DFT results

Q: What does a mean-field microkinetic model on r²SCAN+rVV10//rev-vdW-DF2 (worse than guessing on published processes) give for thermal ALD of Ir on Ir(111) using Ir(EtCp)(COD) and H2O2 (doses: 10 Pa for 2 s then 100 Pa for 10 s, with 5 s purges, cod: 1,5-cyclooctadiene) (remark: this model missed its lab check; the model has no sink for the precursor's carbon, so any that stays limits growth; no growth of Ir, with solid C favoured; that may be false, as this functional puts deposition too far uphill)?
A: The net per-cycle Ir growth at 100 °C is 0.00 atoms/nm², the net per-cycle Ir growth at 200 °C is 0.00 atoms/nm² and the net per-cycle Ir growth at 300 °C is 0.00 atoms/nm².